Calculated properties

Ga3AlP4 (space group P-43m), K on Ga's site, an ordered alloy / HSE06 / nearest-neighbor K-P distance (charge state +1) 2.83 Å / off-centre displacement of the K atom at charge +1 0.65 Å / nearest-neighbor K-P distance (charge state 0) 2.78 Å / off-centre displacement of the K atom at charge 0 0.69 Å / nearest-neighbor K-P distance (charge state -1) 2.72 Å / off-centre displacement of the K atom at charge -1 0.58 Å